DFT results

a Si dangling bond (backed by three C) near the interface of SiO2 on 4H-SiC(1-100), 0.3 Å into the 4H-SiC from interface 2, total charge 0, reaction: Si• + H2 → Si-H + H | RPBE (remark: one path at one site in one model; a doubtful saddle; no saddle lies above both ends; the same calculation in HSE06 missed its lab check) | energy barrier from the initial state to the transition state: 0.92 eV